First-principles data

MnF3 [Pm-3m]; TM; total magnetic moment per atom: 1.0 Bohr magnetons per atom